Calculated properties

r2SCAN on r2SCAN+rVV10 geometries run on hexagonal 2H-MoTe2 (P63/mmc) with Te sites 2.08% occupied by I (5.4×10²⁰ dopants/cm³), layered bulk, neutral dopants in a periodic supercell, undoped r2SCAN+rVV10 lattice parameters, without SOC (remark: not checked against measurements) finished: ΔE of the lowest split CBM level (doped minus undoped) = -0.057 eV, unfolded spectral weight of the lowest component of the split conduction band minimum = 82 %, dopant-induced shift of the second-lowest CBM sublevel = 0.032 eV, spectral weight (split conduction band edge, 2nd-lowest level) = 8 %